Calculated properties

## bare amorphous InGaZnO4 substrate, surface Ga atom (bonded to 4 O, and to I of the adsorbate; 1.8 Å below the adsorbate-free surface's top heavy atom) beside intact adsorbed SiH2I2, surface coverage 0.86 nm⁻²
r2SCAN+rVV10 results
remark: one small patch, and a learned potential made the glass; at best metastable, as a reacted form is lower
d_min(Ga–O): 1.83 Å
longest Ga–O bond: 2.07 Å
substrate–adsorbate bond distance d(Ga–I): 2.87 Å